According to ωB97M-V//r2SCAN+rVV10, the reaction [C2H3O2]* + HfCp2Me2 → Me* + [C2H3O2]Hf(C5H5)2Me* (HfCp2Me2 = bis(cyclopentadienyl)dimethylhafnium) at a full inhibitor layer of acetic acid (bound by AcOH + OH* → C2H3O2* + H2O; 6.7 per nm²) on a-HfO<sub>2</sub> with a surface OH coverage of 6.7 per nm² (surface cell area 1.19 nm²) (remark: not checked against measurements; from a constrained structure, not a true saddle; one patch of a glass that a learned potential made) has a transition-state energy (relative to the separated reactants) of 0.92 eV and an activation barrier (from the adsorbed state) of 1.87 eV.
At the HSE06 on r2SCAN geometries level, a Ga atom (bonded to 6 O at 1.87 to 2.28 Å) in amorphous indium gallium zinc oxide with an atomic ratio of In:Ga:Zn = 1:4:1 (pristine, quenched model 2) (remark: such values missed their lab check; a learned potential made the glass; the sign means little, as η is near 1) shows a quadrupole coupling C_Q of ⁷¹Ga of 14.5 MHz.
According to r2SCAN on r2SCAN+rVV10 geometries, a free-standing ZrO<sub>2</sub> slab (parent phase: polar orthorhombic Pca21, orientation: (111), cation layers: 5) (polarization along c, fluorine substituted for oxygen 2:1 on both surfaces, 1 O replaced per surface per 46 Å² cell) (remark: not checked against measurements; it may have no barrier to the lower form; only metastable) has a vacuum level at the polarization's positive face minus that at its negative face of -1.26 eV.
At the r2SCAN+rVV10//rev-vdW-DF2 level, the reaction CH3C(C)CH* → CH3CC* + CH* on Si-terminated Mo5Si3(110) (remark: not checked against measurements) shows a reaction energy (each species adsorbed separately) of -0.02 eV.
According to ωB97M-V//r2SCAN+rVV10 with a CCSD(T) cluster correction, the etch step (*Si)3SiH + NH3(g) → (*Si)2SiH(NH2) + *SiH (NH3 breaking the Si-Si back bond) on Si(111) covered by 1 ML H (one per top Si atom) (1.15 nm² supercell) (remark: r2SCAN+rVV10 missed its lab check on barriers) has an activation barrier (from the adsorbed state) of 2.01 eV, a transition-state energy (relative to the separated reactants) of 1.89 eV, a reverse barrier of 1.23 eV and an overall barrier (largest rise from any state to a later one) of 2.01 eV.
According to rev-vdW-DF2, the reaction Si2H6* → 2 SiH3* on Ru/Si-terminated CsCl-type RuSi(110) (remark: it probably has a faster way to split) has a Si-Si distance in the transition state (breaking bond) of 3.32 Å, a magnitude of the transition state's imaginary frequency (rigid slab) of 209 cm-1, a net Bader charge on the adsorbate in the transition state of 0.24 e and a zero-point correction to the forward barrier of -0.03 eV.
According to ωB97M-V/SMD//B3LYP-D4, the aqueous cleavage of the Si-N bond of Si(NH2)F2-N(SiH3)2 (a cluster model of silicon nitride) by water (3 further explicit waters, in pure water, associative path) (remark: this method missed its lab check; probably overstates the barrier, as another protonated group would leave first; ωB97M-V's Si-N barriers are far below those from measured etch rates) has a gas-phase electronic part of the Gibbs energy barrier at 25 °C of 57.4 kJ/mol, a continuum solvation part of the Gibbs energy barrier at 25 °C of -4.2 kJ/mol, a zero-point part of the Gibbs energy barrier at 25 °C of -10.4 kJ/mol, a thermal enthalpy part of the Gibbs energy barrier at 25 °C of -6.5 kJ/mol and an entropic (-TΔS) part of the Gibbs energy barrier at 25 °C of 15.0 kJ/mol.
According to B2GP-PLYP-D3(BJ)//ωB97X-D3(BJ), the electron-induced dipolar dissociation of gaseous SnClBr into Br⁻ and SnCl⁺ (remark: not checked against measurements) has a thermochemical threshold energy at 0 K of 7.28 eV.
At the r2SCAN+rVV10//rev-vdW-DF2 level, the formation of Al(CH<sub>3</sub>CH(CH<sub>2</sub>)CH<sub>3</sub>)2Cl* and ScCl<sub>2</sub>* from Al(CH<sub>3</sub>CH(CH<sub>2</sub>)CH<sub>3</sub>)2* and ScCl<sub>3</sub>* on the Al/Sc termination of Al<sub>3</sub>Sc(111) (remark: this method puts whole depositions too far uphill) shows a reaction energy (each species adsorbed separately) of 0.75 eV.
According to rev-vdW-DF2, the reaction SiF2I2* → SiFI2* + F* on Si-terminated NbSi2(10-12) (remark: a lower path, on which other bonds change too, may exist; DFT didn't follow the whole path) has a Si-F distance in the transition state (breaking bond) of 1.75 Å, a magnitude of the transition state's imaginary frequency (rigid slab) of 36 cm-1, a net Bader charge on the adsorbate in the transition state of -0.42 e and a zero-point correction to the forward barrier of -0.03 eV.
At the r2SCAN+rVV10//rev-vdW-DF2 level, the reaction CH2NH* → CH2* + NH* on Si-terminated NiSi2(111) (remark: not checked against measurements) shows a reaction energy (each species adsorbed separately) of 0.60 eV.
According to harmonic transition-state theory on RPBE//rev-vdW-DF2, the reaction TaBr2* → TaBr* + Br* on Al-terminated Al3Ta(110) has a log10 of the forward rate constant in s⁻¹ (200 °C) of 5.8, a log10 of the forward rate constant in s⁻¹ (300 °C) of 6.9, a log10 of the forward rate constant in s⁻¹ (400 °C) of 7.7 and a log10 of the backward rate constant in s⁻¹ (300 °C, per site at unit coverages) of 9.2.